Calculated properties

Within r2SCAN+rVV10, an S atom (in F3S; bonded to 3 F, and to Ru of the surface) of reacted SF4 (split into F3S (on Ru) and F (on Ru)) on (2×2)-O_hcp/Ru(0001) at θ_O = 0.25 (surface concentration Γ = 0.99 nm⁻²) (remark: other products may be lower) is found to have a smallest bonded S–F distance of 1.58 Å, a longest S-F bond distance of 1.59 Å, a length of the S-Ru bond to the substrate of 2.02 Å and a height along the surface normal, measured from the adsorbate-free slab's topmost heavy atom of 1.1 Å.